According to DFT (LDA), PtNi5 (space group P-6m2) (+1.5% biaxial strain in the (0001) plane, other dimensions held) has a net moment of 0.57 μB/atom.
At the WC level, W$_{2}$NiAl$_{3}$ (space group R-3m, No. 166) shows a density of states within about 0.4 eV of the Fermi level of 0.372 states/eV per atom.
At the BEEF-vdW level, InB$_{3}$N$_{3}$As (space group P3m1, No. 156) shows an energy of formation of 0.05 eV/atom.
At the r2SCAN+D4 level, silver metaborate (AgBO$_{2}$) (space group I-42d, No. 122) shows a mean electron mass of 0.48 m_e.